{"compound": "moganite-type AlPO4", "space_group": "P2/c, No. 13", "system": "at 600 K", "method": "r2SCAN meta-GGA", "Γ_4ph as a percentage of Γ_total for heat-carrying phonons": 11, "wave-like tunneling share of κ_L in percent": 28}
{"compound": "Ga3AlSb4", "space_group": "P-43m", "system": "Si on Al's site, in the growth that favours it most", "method": "r2SCAN+rVV10 with HSE06 band edges", "remark": "further charges may be stable", "formation energy at the VBM for charge state -1 [eV]": 2.80}
{"compound": "V3Co2Ga2", "space_group": "R-3m, No. 166", "method": "r2SCAN+SOC", "magneto-crystalline anisotropy energy density K_MCA [MJ/m³]": 0.065, "MCA energy [meV per magnetic atom]": 0.0090}
{"compound": "Au2AgIn", "space_group": "Pmmn, No. 59", "method": "r2SCAN meta-GGA", "Au-site V_zz [×10²¹ V/m²]": 1.32, "EFG asymmetry parameter η at the Au site": 0.54, "Au quadrupolar coupling constant C_Q (absolute value) [MHz]": 17.4, "highest ν_NQR(Au) [MHz]": 9.12}
{"compound": "Y3Mg2Au3", "space_group": "P63/mcm, No. 193", "method": "r2SCAN meta-GGA", "Au-site V_zz [×10²¹ V/m²]": -8.33, "EFG asymmetry parameter η at the Au site": 0.77, "Au quadrupolar coupling constant C_Q (absolute value) [MHz]": 110}
{"compound": "Cu2SnO3", "space_group": "Imm2, No. 44", "system": "hole transport", "method": "HSE06+SOC", "thermopower S with 1e+18 carriers/cm³ at 900 K [μV/K]": -26, "thermopower S with 1e+19 carriers/cm³ at 900 K [μV/K]": -25, "thermopower S with 1e+20 carriers/cm³ at 900 K [μV/K]": -10, "thermopower S with 1e+21 carriers/cm³ at 900 K [μV/K]": 75}
{"compound": "CrCo2ZnC", "space_group": "P4/mmm", "method": "r2SCAN meta-GGA", "A^U": 0.80}
{"compound": "MgHf2Al3", "space_group": "P63/mmc", "method": "r2SCAN meta-GGA", "Hf-site V_zz [×10²¹ V/m²]": -4.35, "EFG asymmetry parameter η at the Hf site": 0.00}
{"compound": "ErAu on AlGaAs2(110)", "method": "r2SCAN meta-GGA", "areal energy density of the interface [J/m^2]": -0.04}
{"compound": "Ga2S3", "space_group": "R-3m, No. 166", "system": "hole transport", "method": "HSE06+SOC", "(S²σ/τ)_max at T = 300 K [×10¹⁰ W/(m K² s)]": 32, "(S²σ/τ)_max at T = 600 K [×10¹⁰ W/(m K² s)]": 86, "(S²σ/τ)_max at T = 900 K [×10¹⁰ W/(m K² s)]": 130}
{"compound": "CuAuSe4", "space_group": "P21/m, No. 11", "system": "hole transport", "method": "HSE06+SOC", "(S²σ/τ)_max at T = 600 K [×10¹⁰ W/(m K² s)]": 18, "(S²σ/τ)_max at T = 900 K [×10¹⁰ W/(m K² s)]": 35}
{"compound": "MgIrB", "space_group": "P6222, No. 180", "system": "Ir-193 Moessbauer spectrometry", "method": "r2SCAN meta-GGA", "Mössbauer quadrupole splitting of iridium [mm/s]": 4.51, "Ir-site V_zz [×10²¹ V/m²]": 29.3, "EFG asymmetry parameter η at the Ir site": 0.05}
{"compound": "CdZn3O4", "space_group": "Pmn21, No. 31", "system": "Zn_i center, in the growth that favours it most", "method": "r2SCAN with HSE06 band edges", "remark": "further charges may be stable", "formation energy ΔE_f with the Fermi level at the center of the bandgap [eV]": 0.39}
{"compound": "NH4CsF2", "space_group": "Pnma, No. 62", "system": "hole transport", "method": "HSE06+SOC", "remark": "The holes are so heavy that they may hop rather than move in bands, which the calculation assumes", "(S²σ/τ)_max at T = 600 K [×10¹⁰ W/(m K² s)]": 9.7, "(S²σ/τ)_max at T = 900 K [×10¹⁰ W/(m K² s)]": 9.9}
{"compound": "NiPt2", "space_group": "I4/mmm, No. 139", "method": "r2SCAN+SOC", "orbital moment of Ni for c-axis magnetisation [μB]": 0.025, "orbital moment of Pt for c-axis magnetisation [μB]": 0.081, "Ni orbital magnetic moment (spin quantization axis along a) [μB]": 0.010, "Pt orbital magnetic moment (spin quantization axis along a) [μB]": 0.091}
{"compound": "Ca3PtSn3Bi2", "space_group": "P-62m, No. 189", "method": "r2SCAN+rVV10", "Pt-site V_zz [×10²¹ V/m²]": -2.93, "EFG asymmetry parameter η at the Pt site": 0.00}